First-principles data

| compound | space group | case | method | lowest optical phonon at the zone centre (negative if imaginary) [cm⁻¹] | mean electronic relative permittivity | long-wavelength refractive index (mean over directions) |
|---|---|---|---|---|---|---|
| Cs<sub>2</sub>Na<sub>2</sub>Mg<sub>4</sub>As<sub>3</sub>P | I4mm | at 2 GPa | DFT (r2SCAN) | 60.15 | 6.177 | 2.485 |